We ran HSE06 on Sr2Au4ZnSi3 (P-4m2) and found that its average DOS within approximately ±0.4 eV of the Fermi level is 0.328 states/eV per atom.
We ran r2SCAN on a neutral native S interstitial (S_i) in BiSF (P6_3mc) (24-atom cell, μi = μi(pure element)) (remark: doubtful: the cells may differ in a second way, such as a distortion that only some of them made, so their differences needn't come from the stated change) and found that its E_f is 0.80 eV.